crystal & symmetry & method & remark & formation energy [eV per atom] \\
\hline
Cd3Zn2Te5 & #119 & PBEsol & - & -0.38 \\
Hf3Co2Cu & #123 & r2SCAN & - & -0.21 \\
Tl2ZrCl4Br2 & C2/m & PBEsol & - & -1.46 \\
TaRh & #129 & PBEsol & - & -0.40 \\
Ti2Rh3 & #139 & rev-vdW-DF2 & doubtful: it includes the strain energy of another functional's geometry & -0.70 \\
MnCoS2 & #115 & rev-vdW-DF2 & - & -0.65 \\
Fe5Co4Si3 & #44 & SevenNet-0 (machine-learned potential) & - & -0.40 \\
In3PAs2 & Pm & r2SCAN+D4 & - & -0.37 \\